Simulation summary

According to LAK on r²SCAN geometries, a Ga atom (bonded to 5 O; 3.58 Å from the defect) at an O vacancy holding one H (charge -1; as H on metal; the missing O was bonded to 1 In, 1 Ga and 2 Zn; nearest metals Zn at 1.6 Å, Zn at 1.9 Å, Ga at 2.2 Å, In at 2.6 Å and Ga at 3.0 Å) in melt-quenched amorphous InGaZnO4 (quench rate 3 K/ps) (remark: such values missed their lab check; a learned potential made the glass; metals trap two of the electrons, and in HSE06 such forms are almost never as stable as charge +1) has a ⁷¹Ga quadrupole coupling C_Q (eQV_zz/h) of -16.4 MHz.